First-principles data

We ran DFT (r2SCAN) on cubic Mg3P2 [Pn-3m] (lattice parameters set to Mg3As2 values) and found that its mean distance to the nearest neighbour is 2.666 Å and its mean distance from the P site to its 6 nearest neighbours is 2.666 Å.
We ran WC on orthorhombic Hf3SnO8 [Amm2] and found that its theoretical band gap is 2.74 eV.